Q: What does r²SCAN give for Fe11Si5 [Pm-3m]?
A: The mean Bader charge on iron atoms is -0.09 e and the mean Bader charge on silicon atoms is 0.19 e.

Task: estimate the r²SCAN+rVV10 result for C8H14Cl5InN6O3 [P-1, triclinic].
Answer: mean Bader charge on indium atoms 1.79 e, mean Bader charge on carbon atoms 0.93 e, mean Bader charge on oxygen atoms -1.25 e, mean Bader charge on nitrogen atoms -1.33 e, mean Bader charge on hydrogen atoms 0.42 e and mean Bader charge on chlorine atoms -0.68 e

Task: estimate the r²SCAN+rVV10 result for TlCsSiSeS2 [C2/m, monoclinic].
Answer: mean Bader charge on cesium atoms 0.82 e, mean Bader charge on thallium atoms 0.57 e, mean Bader charge on silicon atoms 2.57 e, mean Bader charge on selenium atoms -1.19 e and mean Bader charge on sulfur atoms -1.39 e

Task: estimate the r²SCAN result for Sc3OS [Cmcm, orthorhombic].
Answer: mean Bader charge on oxygen atoms -1.53 e and mean Bader charge on sulfur atoms -1.57 e

Task: estimate the r²SCAN result for ZnCuNiMn [F-43m, cubic].
Answer: mean Bader charge on manganese atoms 0.64 e, mean Bader charge on nickel atoms -0.46 e, mean Bader charge on copper atoms -0.31 e and mean Bader charge on zinc atoms 0.13 e

Q: What does r²SCAN+rVV10 give for C12H14O2S [P21, monoclinic]?
A: The mean Bader charge on carbon atoms is 0.04 e, the mean Bader charge on hydrogen atoms is 0.05 e, the mean Bader charge on oxygen atoms is -1.26 e and the mean Bader charge on sulfur atoms is 1.32 e.

Task: estimate the r²SCAN+rVV10 result for GdLiCs2At6 [Fm-3m, cubic].
Answer: mean Bader charge on cesium atoms 0.84 e, mean Bader charge on lithium atoms 0.90 e, mean Bader charge on gadolinium atoms 1.78 e and mean Bader charge on astatine atoms -0.73 e

Task: estimate the r²SCAN+rVV10 result for C3H6BiN9O [P21/c, monoclinic].
Answer: mean Bader charge on bismuth atoms 1.98 e, mean Bader charge on carbon atoms 0.29 e, mean Bader charge on oxygen atoms -1.24 e, mean Bader charge on nitrogen atoms -0.23 e and mean Bader charge on hydrogen atoms 0.07 e

Q: What does r²SCAN give for V6HfP4 [P-6m2, hexagonal]?
A: The mean Bader charge on hafnium atoms is 1.58 e, the mean Bader charge on vanadium atoms is 0.88 e and the mean Bader charge on phosphorus atoms is -1.71 e.

Task: estimate the r²SCAN result for Cu5Au [Amm2].
Answer: mean Bader charge on copper atoms 0.09 e and mean Bader charge on gold atoms -0.46 e

Q: What does r²SCAN give for ZnAg2SiO4 [Pc, monoclinic]?
A: The mean Bader charge on silver atoms is 0.64 e, the mean Bader charge on zinc atoms is 1.35 e, the mean Bader charge on silicon atoms is 3.30 e and the mean Bader charge on oxygen atoms is -1.48 e.

Q: What does r²SCAN+rVV10 give for ScSe2I2 [P-1, triclinic]?
A: The mean Bader charge on scandium atoms is 1.76 e, the mean Bader charge on selenium atoms is -0.28 e and the mean Bader charge on iodine atoms is -0.60 e.

Task: estimate the r²SCAN result for Al2In2Ba3 [C2/m, monoclinic].
Answer: mean Bader charge on barium atoms 1.17 e, mean Bader charge on indium atoms -1.18 e and mean Bader charge on aluminum atoms -0.56 e

Q: What does r²SCAN give for Zn7Pd2Ca3 [R-3m, rhombohedral]?
A: The mean Bader charge on calcium atoms is 1.33 e, the mean Bader charge on palladium atoms is -0.76 e and the mean Bader charge on zinc atoms is -0.35 e.

Q: What does r²SCAN give for YPdAu2 [Fmmm]?
A: The mean Bader charge on yttrium atoms is 1.80 e, the mean Bader charge on palladium atoms is -0.50 e and the mean Bader charge on gold atoms is -0.65 e.

Q: What does r²SCAN give for Nb5In [P4/mmm]?
A: The mean Bader charge on niobium atoms is 0.12 e and the mean Bader charge on indium atoms is -0.60 e.

Task: estimate the r²SCAN+rVV10 result for TlRbSe3 [Cmc21, orthorhombic].
Answer: mean Bader charge on rubidium atoms 0.80 e, mean Bader charge on thallium atoms 0.54 e and mean Bader charge on selenium atoms -0.45 e

Task: estimate the r²SCAN result for La2Zn5Si [Cmcm].
Answer: mean Bader charge on lanthanum atoms 1.45 e, mean Bader charge on zinc atoms -0.35 e and mean Bader charge on silicon atoms -1.13 e

Task: estimate the r²SCAN+rVV10 result for SnHgSe [R3m, rhombohedral].
Answer: mean Bader charge on mercury atoms -0.02 e, mean Bader charge on tin atoms 0.75 e and mean Bader charge on selenium atoms -0.73 e

Q: What does r²SCAN give for MnW5Nb6 [Immm, orthorhombic]?
A: The mean Bader charge on niobium atoms is 0.67 e, the mean Bader charge on tungsten atoms is -0.76 e and the mean Bader charge on manganese atoms is -0.21 e.

Task: estimate the r²SCAN result for Pd4BaSi4 [I4/m, tetragonal].
Answer: mean Bader charge on barium atoms 1.35 e, mean Bader charge on palladium atoms -0.89 e and mean Bader charge on silicon atoms 0.56 e

Task: estimate the r²SCAN result for Pd5InSn [P4/mmm].
Answer: mean Bader charge on palladium atoms -0.33 e, mean Bader charge on indium atoms 0.85 e and mean Bader charge on tin atoms 0.78 e

Task: estimate the r²SCAN+rVV10 result for CsInNpSe3 [P21/m].
Answer: mean Bader charge on cesium atoms 0.80 e, mean Bader charge on indium atoms 0.62 e, mean Bader charge on neptunium atoms 1.82 e and mean Bader charge on selenium atoms -1.08 e

Task: estimate the r²SCAN result for ZnY6Se5 [C2/m, monoclinic].
Answer: mean Bader charge on yttrium atoms 1.70 e, mean Bader charge on zinc atoms -2.26 e and mean Bader charge on selenium atoms -1.58 e

Task: estimate the r²SCAN result for W2Co3Ir3 [Pm].
Answer: mean Bader charge on tungsten atoms 1.09 e, mean Bader charge on cobalt atoms 0.10 e and mean Bader charge on iridium atoms -0.82 e

Task: estimate the r²SCAN result for IrLa5Ge2 [Pbam, orthorhombic].
Answer: mean Bader charge on lanthanum atoms 1.22 e, mean Bader charge on iridium atoms -2.25 e and mean Bader charge on germanium atoms -1.92 e

Q: What does r²SCAN give for SnNi14Sb [P4/mmm, tetragonal]?
A: The mean Bader charge on nickel atoms is -0.06 e, the mean Bader charge on tin atoms is 0.54 e and the mean Bader charge on antimony atoms is 0.31 e.

Q: What does r²SCAN+U give for PdMnLi4O6 [C2, monoclinic]?
A: The mean Bader charge on lithium atoms is 0.90 e, the mean Bader charge on manganese atoms is 1.99 e, the mean Bader charge on palladium atoms is 1.44 e and the mean Bader charge on oxygen atoms is -1.17 e.

Q: What does r²SCAN give for In2Zr6H [Fm-3m, cubic]?
A: The mean Bader charge on zirconium atoms is 0.62 e, the mean Bader charge on indium atoms is -1.47 e and the mean Bader charge on hydrogen atoms is -0.81 e.

Q: What does r²SCAN give for Au2YLa3 [Pmc21, orthorhombic]?
A: The mean Bader charge on lanthanum atoms is 1.11 e, the mean Bader charge on yttrium atoms is 1.39 e and the mean Bader charge on gold atoms is -2.36 e.

Q: What does r²SCAN give for K2RbH3 [P-3m1, trigonal]?
A: The mean Bader charge on rubidium atoms is 0.77 e, the mean Bader charge on potassium atoms is 0.79 e and the mean Bader charge on hydrogen atoms is -0.78 e.

Task: estimate the r²SCAN result for AuYSrSi3 [Fmmm, orthorhombic].
Answer: mean Bader charge on strontium atoms 1.37 e, mean Bader charge on yttrium atoms 1.69 e, mean Bader charge on gold atoms -1.47 e and mean Bader charge on silicon atoms -0.53 e